Relaxed structures from a DFT study of an In dangling bond (backed by two As and two O) near the interface of Al2O3 on In-terminated InAs(001)

They can include metastable forms and reference structures, such as a clean host or a free molecule. Learned potentials proposed many of the starting structures, and made any amorphous part.

A reaction's end (Al62As40FH2In48O104, net moment 1 μB), relaxed in r2SCAN:
257
Lattice="12.2171 0 0 0 12.2171 0 -0.1269 -0.2775 28.9809" pbc="T T T"
In 3.293 5.432 0.02
In 2.694 0.184 0.323
In 8.947 6.13 0.545
In 6.307 8.743 0.507
In 11.945 9.034 0.502
In 6.167 2.988 0.615
In 9.227 11.832 0.63
As 1.377 4.19 1.433
As 4.433 7.321 1.626
As 1.454 10.587 1.771
As 10.726 1.334 1.896
As 4.4 1.494 1.857
As 7.396 10.603 1.983
As 7.549 4.583 2.114
As 10.626 7.411 2.066
In 0.066 5.798 3.234
In 2.992 8.968 3.195
In 2.844 3.011 3.326
In 9.153 2.932 3.363
In 9.039 9.036 3.4
In 0.015 12.062 3.442
In 5.883 12.152 3.434
In 5.894 6.049 3.471
As 1.484 7.449 4.775
As 1.466 1.43 4.938
As 7.545 1.418 4.851
As 10.696 4.426 4.88
As 4.394 4.457 4.917
As 7.489 7.554 4.937
As 4.42 10.5 4.86
As 10.608 10.555 4.891
In 9.082 5.971 6.334
In 12.137 8.957 6.337
In 5.997 2.928 6.379
In 2.941 6.021 6.448
In 2.962 12.065 6.418
In 9.051 12.085 6.39
In 12.122 2.903 6.467
In 5.988 9.077 6.458
As 4.495 1.388 7.929
As 10.555 1.386 7.946
As 7.531 4.471 7.881
As 10.579 7.484 7.901
As 1.404 10.527 7.892
As 1.421 4.47 7.954
As 4.486 7.523 7.977
As 7.52 10.609 7.964
In 2.96 2.932 9.437
In 9.019 2.943 9.428
In 9.035 9.013 9.426
In 12.088 12.044 9.425
In 6.007 -0.088 9.518
In 6.022 5.963 9.467
In 12.069 5.954 9.46
In 2.966 9.088 9.46
As 1.394 1.397 10.927
As 1.409 7.52 10.905
As 7.498 1.507 11.038
As 4.478 4.427 11.002
As 10.587 4.37 11.009
As 7.548 7.476 10.994
As 10.554 10.548 10.964
As 4.472 10.599 11.033
In 9.057 -0.068 12.447
In 2.888 5.98 12.429
In 12.154 9.044 12.441
In 2.938 -0.024 12.495
In 12.071 2.799 12.544
In 9.123 5.946 12.513
In 5.961 8.964 12.528
In 5.959 2.97 12.654
As 7.436 10.7 13.93
As 1.403 4.397 13.973
As 4.287 7.508 14.014
As 10.74 7.5 14.014
As 1.303 10.738 13.958
As 10.591 1.274 14.178
As 4.422 1.382 14.195
As 7.399 4.576 14.25
F 7.636 7.629 14.276
H 7.621 6.679 14.453
In 9.337 9.438 15.149
In 8.733 2.64 15.374
In 2.871 9.319 15.419
In 3.125 3.219 15.539
In 0.059 5.946 15.555
In 5.855 11.92 15.716
In 11.983 11.869 15.812
In 5.565 6.035 15.868
O 7.192 1.356 16.043
O 4.684 10.088 16.179
O 11.099 9.988 16.287
O 3.95 4.831 16.614
O 6.683 7.788 16.658
O 10.947 5.194 16.84
O 1.524 6.697 16.966
Al 5.263 8.733 17.158
O 8.42 9.919 17.24
O 1.286 0.019 17.258
O 4.221 7.342 17.327
O 2.367 2.564 17.383
O 9.016 2.689 17.421
O 9.66 7.782 17.465
O 1.854 9.546 17.484
Al 3.089 6.013 17.692
Al 9.749 6 17.726
Al 7.946 8.263 17.744
Al 7.245 1.347 17.8
O 11.494 1.612 17.769
O 8.136 5.322 17.819
Al 10.742 9.223 17.825
O 6.021 0.056 17.954
Al 0.971 1.6 17.999
Al 1.331 8.018 18.116
Al 1.913 11.07 18.405
O 8.662 0.503 18.498
Al 8.243 3.771 18.563
O 5.821 9.582 18.577
Al 8.724 11.01 18.574
Al 10.019 1.761 18.708
O 6.75 2.792 18.742
O 10.471 10.675 18.823
O 11.975 8.412 18.859
Al 2.943 3.097 18.985
O 2.595 4.825 19.032
Al 5.146 11.175 18.985
O 3.472 11.391 18.963
O 2.444 7.335 19.291
O 7.556 7.689 19.36
O 5.506 5.126 19.452
O 10.018 5.971 19.468
O 1.618 2.077 19.656
O 9.24 3.066 19.866
Al 6.356 6.498 19.949
O 8.08 10.177 19.938
O 0.821 11.505 19.883
O 4.258 2.615 20.083
Al 5.809 3.536 20.053
Al 11.234 11.52 20.175
O 10.647 0.947 20.313
O 0.233 6.17 20.325
Al 6.576 9.158 20.251
O 11.584 3.397 20.418
O 5.274 7.836 20.395
Al 11.118 5.033 20.472
Al 1.932 5.67 20.475
Al 11.638 7.807 20.547
Al 3.558 7.905 20.534
O 5.576 10.75 20.761
Al 9.072 6.62 20.869
O 9.903 8.167 20.974
Al 0.833 2.796 21.076
O 2.986 9.416 21.222
O 7.468 6.077 21.273
Al 1.567 -0.054 21.418
Al 10.113 2.401 21.366
Al 8.957 9.739 21.447
O 3.094 6.517 21.512
O 10.628 10.546 21.535
O 3.323 0.076 21.618
O 5.951 1.08 21.649
Al 4.249 1.633 21.64
O 6.711 3.585 21.576
O 1.715 4.224 21.619
O 10.132 5.502 21.848
O 0.318 8.289 21.925
Al 4.102 10.638 21.925
O 7.379 8.815 21.959
O 0.853 1.39 22.128
O 8.297 11.186 22.325
Al 6.617 11.746 22.261
O 8.792 1.686 22.353
Al 1.67 9.337 22.493
O 0.863 10.941 22.465
Al 7.092 2.179 22.605
Al 7.089 5.14 22.736
O 3.844 2.693 22.925
O 11.036 2.979 22.889
O 5.279 5.167 22.992
Al 4.036 6.417 22.977
Al 11.444 10.777 23.109
O 4.838 7.924 23.176
O 5.378 10.932 23.171
Al 1.505 4.592 23.39
O 0.136 5.63 23.418
Al 6.55 8.154 23.402
Al 8.999 0.206 23.453
O 10.868 0.226 23.515
O 8.482 4.34 23.514
Al 10.461 4.978 23.578
O 3.035 10.391 23.584
Al 12.096 1.699 23.663
O 7.173 0.581 23.786
Al 0.026 7.448 23.798
O 1.797 8.231 23.824
Al 4.795 3.727 23.915
O 7.238 6.612 23.977
O 2.853 5.583 24.057
O 6.354 2.854 24.172
O 11.512 9.368 24.162
O 1.081 3.148 24.294
O 10.466 6.746 24.277
Al 4.273 11.316 24.445
O 8.949 11.331 24.943
O 4.494 0.695 25.046
O 6.587 9.078 24.975
Al 8.367 3.629 25.122
Al 2.68 9.176 25.056
O 0.654 0.903 25.237
Al 6.505 1.286 25.331
O 10.105 4.136 25.317
O 4.515 4.505 25.546
Al 7.502 10.469 25.538
Al 3.442 5.955 25.74
O 0.383 7.529 25.677
Al 7.323 6.395 25.769
O 3.568 7.76 25.775
O 4.226 10.158 25.776
O 8.196 2.007 25.886
Al 1.329 2.463 25.896
Al 12 9.275 25.896
Al 10.451 6.908 26.012
O 1.451 10.154 25.991
O 7.275 4.618 26.155
Al 5.207 8.437 26.171
O 6.458 11.738 26.212
O 11.402 10.925 26.401
Al 0.7 11.782 26.412
O 5.819 6.843 26.514
O 8.748 7.108 26.484
Al 4.116 1.389 26.631
Al 9.72 11.173 26.553
O 5.662 2.239 26.703
O 2.786 2.389 26.752
Al 5.682 4.034 26.771
Al 10.919 4.039 26.862
O 10.73 8.448 26.913
O 8.435 9.971 26.933
O 0.197 3.136 27.029
O 11.412 5.724 27.046
O 2.307 5.651 27.058
Al 5.127 10.975 27.116
Al 0.772 6.605 27.157
Al 8.737 1.792 27.602
O 4.06 -0.031 27.741
O 9.521 0.219 27.7
O 5.526 9.39 27.714
Al 9.108 8.574 27.76
O 10.066 2.907 27.924
O 0.971 0.362 27.987
H 9.129 5.049 28.058
O 5.034 4.258 28.395
O 0.962 7.604 28.523
O 7.551 1.595 28.834
In 11.95 2.049 28.819
O 8.016 7.734 28.92
O 10.018 9.746 28.963

A reaction's end (Al62As40FH2In48O104, net moment 1 μB), relaxed in r2SCAN:
257
Lattice="12.2171 0 0 0 12.2171 0 -0.1269 -0.2775 28.9809" pbc="T T T"
In 3.299 5.459 0.021
In 2.696 0.23 0.335
In 6.314 8.757 0.529
In 11.957 9.062 0.533
In 6.173 3.047 0.638
In 8.953 6.149 0.588
In 9.244 11.851 0.665
As 1.374 4.222 1.43
As 4.427 7.348 1.644
As 1.458 10.629 1.787
As 10.727 1.389 1.892
As 4.407 1.535 1.868
As 7.395 10.631 1.999
As 10.628 7.453 2.098
As 7.534 4.629 2.162
In 2.991 9.004 3.216
In 2.836 3.044 3.337
In 0.071 5.833 3.256
In 5.884 -0.031 3.45
In 9.148 2.97 3.385
In 9.039 9.08 3.434
In 5.868 6.082 3.514
In 0.004 12.108 3.452
As 1.482 7.49 4.801
As 7.535 1.464 4.869
As 10.693 4.466 4.897
As 4.417 10.539 4.878
As 10.604 10.611 4.924
As 1.455 1.472 4.958
As 4.363 4.49 4.957
As 7.487 7.586 4.956
In 9.052 -0.056 6.419
In 5.982 2.961 6.408
In 9.079 6.008 6.362
In 12.135 9.001 6.363
In 2.953 12.105 6.436
In 12.115 2.952 6.495
In 2.919 6.065 6.495
In 5.989 9.11 6.469
As 7.536 4.493 7.908
As 10.578 7.52 7.929
As 1.406 10.566 7.92
As 4.477 1.426 7.96
As 10.54 1.466 7.996
As 1.379 4.53 8.008
As 4.511 7.546 8.002
As 7.503 10.672 7.959
In 9.035 9.093 9.398
In 12.087 12.106 9.432
In 5.981 -0.068 9.544
In 2.939 2.983 9.457
In 9.019 3.024 9.521
In 6.029 5.961 9.499
In 2.993 9.12 9.465
In 12.007 5.977 9.551
As 1.442 7.547 10.902
As 1.366 1.465 10.952
As 4.481 4.436 11.045
As 7.513 7.592 10.97
As 10.558 10.596 10.96
As 7.498 1.496 11.066
As 4.457 10.63 11.079
As 10.445 4.528 11.182
In 0.086 9.221 12.38
In 9.043 -0.085 12.492
In 2.903 0.016 12.513
In 12.022 2.886 12.545
In 2.888 6.002 12.462
In 9.266 6.54 12.611
In 5.966 9.003 12.589
In 5.848 2.823 12.654
H 7.872 5.132 13.562
As 1.456 4.349 13.993
As 4.29 7.54 14.036
As 7.469 10.654 13.993
As 1.268 10.88 14.021
As 11.083 7.678 14.053
As 10.604 1.279 14.17
As 4.384 1.313 14.281
F 8.065 7.366 14.313
As 7.065 4.278 14.518
In 9.25 9.183 15.155
In 2.854 9.39 15.372
In 8.799 2.575 15.464
In 3.146 3.191 15.623
In 0.104 5.874 15.557
In 5.901 11.883 15.75
In 5.606 6.102 15.873
In 11.878 11.925 15.956
O 7.23 1.335 16.164
O 4.652 10.103 16.23
O 11.044 10.011 16.291
O 3.987 4.83 16.61
O 10.749 5.277 16.624
O 6.684 7.848 16.622
O 1.522 6.59 17.003
O 1.398 -0.034 17.222
Al 5.229 8.722 17.159
O 8.339 10.018 17.241
O 4.264 7.288 17.366
O 9.566 7.848 17.426
O 1.832 9.461 17.416
O 2.341 2.55 17.457
O 9.227 2.801 17.468
Al 9.62 6.04 17.631
O 11.526 1.338 17.704
Al 3.117 5.959 17.733
O 8.037 5.298 17.849
Al 7.859 8.397 17.781
Al 10.738 9.219 17.81
Al 7.185 1.281 17.908
O 5.983 0.014 18.034
Al 1.013 1.49 18.049
Al 1.317 7.948 18.101
Al 1.931 10.968 18.352
O 8.68 0.547 18.545
Al 8.289 3.759 18.597
O 5.882 9.519 18.579
Al 8.724 11.039 18.594
Al 10.112 1.778 18.693
O 6.802 2.773 18.783
O 11.963 8.39 18.842
O 10.456 10.656 18.825
Al 5.146 11.082 19.023
O 3.468 11.197 19.002
Al 2.873 3.034 19.094
O 2.606 4.775 19.075
O 2.459 7.309 19.267
O 9.997 5.95 19.361
O 7.577 7.664 19.371
O 5.473 5.092 19.472
O 1.616 1.905 19.732
O 0.83 11.422 19.814
O 9.27 3.041 19.934
O 11.784 3.474 19.876
Al 6.358 6.459 19.915
O 8.087 10.162 19.951
O 4.264 2.567 20.107
Al 5.801 3.511 20.066
Al 11.269 11.467 20.153
O 10.699 0.916 20.291
Al 11.123 4.982 20.319
O 0.217 6.182 20.305
Al 6.592 9.109 20.29
O 5.28 7.791 20.397
Al 1.879 5.59 20.492
Al 3.556 7.842 20.526
Al 11.642 7.792 20.55
Al 9.068 6.602 20.768
O 5.595 10.675 20.785
O 9.903 8.145 20.952
Al 0.589 2.732 21.099
O 7.479 6.047 21.242
O 3.003 9.346 21.245
Al 1.645 -0.089 21.303
Al 10.005 2.234 21.347
O 3.055 6.463 21.507
Al 8.972 9.718 21.454
O 10.64 10.528 21.524
O 3.393 -0.003 21.589
O 5.976 1.026 21.646
O 6.719 3.548 21.587
O 1.591 4.168 21.622
Al 4.257 1.577 21.651
O 10.169 5.486 21.751
O 0.304 8.272 21.95
Al 4.121 10.562 21.945
O 7.387 8.8 21.985
O 1.021 1.302 22.124
O 8.324 11.177 22.344
Al 6.626 11.693 22.283
O 11.328 2.781 22.396
O 0.894 10.916 22.382
O 8.796 1.693 22.483
Al 1.683 9.315 22.492
Al 7.059 2.136 22.618
Al 7.074 5.145 22.713
O 3.908 2.636 22.952
O 5.264 5.151 22.965
Al 4.003 6.386 22.969
Al 11.491 10.778 23.074
O 4.82 7.895 23.163
O 5.392 10.874 23.192
Al 1.405 4.578 23.369
Al 6.528 8.146 23.421
Al 9 0.165 23.523
O 10.89 0.213 23.507
O 8.523 4.432 23.478
O 0.051 5.652 23.464
Al 0.002 1.59 23.573
Al 10.352 5.216 23.554
O 3.037 10.368 23.596
O 7.153 0.54 23.809
Al 0.022 7.5 23.787
O 1.801 8.215 23.838
Al 4.819 3.72 23.916
O 2.797 5.537 24.04
O 7.209 6.605 23.99
O 6.421 2.882 24.172
O 11.555 9.404 24.163
O 0.985 3.115 24.254
O 10.397 6.891 24.251
Al 4.279 11.298 24.45
O 4.522 0.676 25.043
O 6.581 9.069 24.997
O 8.959 11.309 24.992
Al 8.362 3.626 25.06
Al 2.697 9.161 25.066
O 0.735 0.846 25.192
O 10.143 4.12 25.191
Al 6.519 1.27 25.352
O 4.543 4.544 25.527
Al 7.497 10.457 25.578
Al 3.388 5.926 25.715
O 0.333 7.532 25.671
Al 1.328 2.436 25.848
Al 7.338 6.402 25.788
O 3.59 7.727 25.767
O 4.222 10.148 25.792
O 8.219 2.002 25.852
Al 12.007 9.301 25.907
Al 10.465 6.968 26.006
O 1.465 10.133 26.012
O 7.306 4.618 26.136
Al 5.216 8.42 26.213
O 6.463 11.736 26.246
O 11.418 10.953 26.415
Al 0.734 11.775 26.418
O 8.767 7.109 26.503
Al 4.122 1.404 26.608
O 5.874 6.859 26.59
Al 9.729 11.148 26.615
O 5.665 2.262 26.671
O 2.809 2.433 26.657
Al 10.939 4.029 26.758
Al 5.702 4.059 26.764
O 10.72 8.497 26.91
O 0.21 3.13 26.977
O 2.275 5.649 27.049
O 11.385 5.72 26.996
O 8.416 9.966 26.976
Al 5.112 10.983 27.132
Al 0.744 6.6 27.151
Al 8.741 1.814 27.581
O 4.049 -0.004 27.733
O 9.497 0.228 27.721
O 5.507 9.402 27.743
O 10.079 2.928 27.843
Al 9.111 8.578 27.79
O 0.995 0.4 27.968
H 9.122 5.04 28.119
O 5.035 4.277 28.381
O 0.924 7.611 28.507
O 7.545 1.688 28.806
In 11.954 2.093 28.797
O 8.03 7.754 28.955
O 10.04 9.783 28.957

A reaction's end (Al62As40FHIn48O104), relaxed in r2SCAN:
256
Lattice="12.2171 0 0 0 12.2171 0 -0.1269 -0.2775 28.9809" pbc="T T T"
In 3.289 5.44 0.017
O 10.129 10.027 0.001
In 2.692 0.174 0.324
In 8.945 6.128 0.541
In 6.307 8.738 0.5
In 11.934 9.029 0.472
In 6.164 2.976 0.597
In 9.215 11.846 0.623
As 1.385 4.184 1.438
As 4.442 7.313 1.638
As 1.452 10.569 1.768
As 10.734 1.33 1.899
As 4.407 1.482 1.861
As 7.403 10.594 1.988
As 7.551 4.564 2.11
As 10.635 7.405 2.059
In 0.072 5.793 3.231
In 2.994 8.956 3.197
In 2.856 3.002 3.329
In 9.158 2.921 3.365
In 9.053 9.029 3.395
In 0.019 12.049 3.44
In 5.894 12.141 3.437
In 5.905 6.029 3.476
As 1.497 7.43 4.791
As 1.479 1.413 4.938
As 7.558 1.403 4.868
As 4.403 4.442 4.936
As 10.709 4.412 4.881
As 7.512 7.533 4.935
As 4.437 10.48 4.863
As 10.619 10.541 4.906
In 9.1 5.952 6.344
In 6.016 2.917 6.397
In 12.153 8.941 6.35
In 2.978 12.047 6.413
In 9.066 12.072 6.411
In 12.135 2.886 6.466
In 2.948 6 6.475
In 6.011 9.051 6.454
As 4.515 1.359 7.935
As 7.562 4.449 7.902
As 10.609 7.449 7.919
As 1.427 10.515 7.898
As 10.571 1.383 7.963
As 1.424 4.436 7.981
As 4.521 7.5 7.986
As 7.543 10.572 7.977
In 9.076 8.986 9.441
In 12.114 12.039 9.425
In 2.974 2.889 9.451
In 9.051 2.937 9.475
In 6.049 5.934 9.49
In 12.072 5.91 9.508
In 3.003 9.076 9.453
In 6.033 12.102 9.525
As 1.478 7.473 10.878
As 1.406 1.37 10.964
As 7.545 1.448 11.047
As 4.525 4.359 10.993
As 7.58 7.461 11.012
As 10.604 10.524 10.955
As 4.483 10.599 11.045
As 10.548 4.397 11.098
In 2.974 5.949 12.408
In -0.008 8.992 12.387
In 6.013 8.98 12.501
In 9.096 12.082 12.47
In 2.948 -0.047 12.556
In 12.094 2.81 12.569
In 5.994 2.892 12.657
In 9.069 5.987 12.651
As 4.405 7.485 13.944
As 7.464 10.652 13.94
As 1.435 4.435 13.963
As 10.77 7.525 13.962
As 1.399 10.573 13.976
As 10.651 1.213 14.18
As 4.428 1.385 14.231
As 7.438 4.51 14.203
In 9.282 9.318 15.193
In 8.771 2.58 15.36
In 3.177 3.309 15.537
In 0.006 5.947 15.531
In 2.935 9.147 15.513
In 5.77 6.003 15.691
F 8.163 7.513 15.704
In 12.045 11.724 15.749
In 5.858 11.878 15.732
O 7.194 1.316 15.992
O 4.745 10.065 16.136
O 11.042 9.948 16.3
O 3.998 5.032 16.514
O 10.898 5.059 16.726
O 1.359 6.698 17.015
O 6.259 7.443 17.145
O 1.227 0.1 17.228
O 3.68 7.751 17.153
O 8.294 9.729 17.214
O 2.379 2.638 17.349
Al 5.117 8.755 17.276
O 8.922 2.652 17.41
Al 7.952 7.938 17.527
O 1.724 9.655 17.474
Al 3.013 6.101 17.59
O 9.797 7.712 17.573
Al 9.833 5.931 17.715
Al 7.265 1.352 17.761
O 11.454 1.746 17.774
O 8.165 5.343 17.783
O 5.999 0.088 17.942
Al 0.927 1.699 17.938
Al 10.783 9.168 17.869
Al 1.37 8.088 18.131
O 8.664 0.419 18.395
Al 1.859 11.156 18.394
Al 8.661 10.902 18.483
Al 8.213 3.784 18.554
O 5.719 9.649 18.62
Al 9.971 1.73 18.693
O 6.724 2.785 18.723
O 10.419 10.634 18.802
O 12.039 8.464 18.934
O 3.428 11.472 18.942
Al 2.933 3.146 18.974
O 2.606 4.881 18.965
Al 5.107 11.253 19.018
O 2.428 7.358 19.335
O 7.64 7.675 19.327
O 5.519 5.112 19.41
O 10.02 5.87 19.459
O 1.585 2.139 19.6
O 9.194 3.027 19.842
Al 6.38 6.5 19.848
O 8.039 10.219 19.936
O 0.776 11.538 19.875
Al 5.799 3.534 20.045
O 4.227 2.64 20.09
Al 11.18 11.509 20.142
Al 6.585 9.157 20.191
O 10.602 0.935 20.291
O 5.281 7.822 20.314
Al 1.939 5.711 20.431
O 0.226 6.186 20.353
O 11.535 3.406 20.467
Al 11.117 5.055 20.545
Al 11.652 7.831 20.577
Al 3.576 7.912 20.562
Al 9.031 6.658 20.764
O 5.554 10.796 20.782
O 9.908 8.179 20.935
Al 0.819 2.811 21.042
O 7.448 6.074 21.224
O 2.988 9.423 21.243
Al 10.088 2.4 21.348
Al 1.533 -0.05 21.411
Al 8.937 9.746 21.416
O 3.108 6.506 21.509
O 10.612 10.547 21.526
O 3.291 0.094 21.625
Al 4.222 1.653 21.648
O 6.694 3.586 21.574
O 1.713 4.236 21.576
O 5.921 1.093 21.66
O 10.089 5.565 21.86
O 7.366 8.811 21.923
Al 4.089 10.662 21.937
O 0.309 8.292 21.977
O 0.827 1.409 22.101
Al 6.597 11.744 22.24
O 8.768 1.684 22.338
O 8.277 11.176 22.334
Al 1.671 9.347 22.518
O 0.853 10.943 22.465
Al 7.074 2.181 22.604
Al 7.093 5.159 22.701
O 3.83 2.711 22.942
O 10.987 2.982 22.909
O 5.288 5.174 23.004
Al 4.044 6.414 22.971
O 4.837 7.932 23.131
Al 11.428 10.777 23.099
O 5.367 10.945 23.184
Al 8.983 0.209 23.438
Al 1.499 4.594 23.355
O 0.127 5.631 23.402
Al 6.548 8.166 23.375
O 10.856 0.229 23.503
O 8.467 4.352 23.51
Al 12.07 1.712 23.644
Al 10.425 4.998 23.572
O 3.021 10.407 23.605
O 7.162 0.588 23.787
Al 0.022 7.448 23.795
O 1.801 8.237 23.849
Al 4.798 3.739 23.921
O 2.845 5.582 24.044
O 7.241 6.632 23.965
O 6.35 2.859 24.184
O 11.503 9.386 24.179
O 1.072 3.152 24.271
O 10.473 6.756 24.293
Al 4.268 11.327 24.457
O 8.946 11.348 24.941
O 6.581 9.09 24.96
O 4.496 0.705 25.061
Al 8.347 3.636 25.114
Al 2.686 9.184 25.072
O 0.644 0.906 25.23
Al 6.498 1.293 25.332
O 10.079 4.156 25.326
Al 7.5 10.479 25.527
O 4.511 4.525 25.553
Al 3.415 5.955 25.724
O 0.377 7.528 25.689
Al 7.337 6.413 25.757
O 3.588 7.757 25.771
O 4.225 10.165 25.789
O 8.186 2.018 25.895
Al 1.322 2.469 25.872
Al 12.001 9.281 25.902
Al 10.466 6.913 26.026
O 1.452 10.155 26.012
O 7.27 4.635 26.153
Al 5.223 8.444 26.174
O 6.462 11.745 26.22
O 11.401 10.928 26.417
Al 0.697 11.789 26.41
O 5.859 6.871 26.542
O 8.761 7.123 26.488
Al 9.719 11.187 26.54
Al 4.111 1.405 26.638
O 5.659 2.256 26.719
O 2.773 2.396 26.743
Al 5.681 4.056 26.773
Al 10.909 4.041 26.857
O 8.442 9.975 26.921
O 0.186 3.131 27.014
O 10.75 8.447 26.952
O 2.301 5.652 27.059
O 11.41 5.721 27.065
Al 5.129 10.988 27.121
Al 0.768 6.602 27.167
Al 8.736 1.796 27.601
O 4.06 -0.018 27.75
O 9.53 0.228 27.697
O 5.529 9.404 27.723
Al 9.106 8.58 27.76
O 10.064 2.912 27.934
O 0.97 0.363 27.992
H 9.103 5.041 28.054
O 5.032 4.267 28.403
O 0.975 7.582 28.546
O 7.56 1.575 28.844
In 11.945 2.047 28.805
O 8.022 7.737 28.93
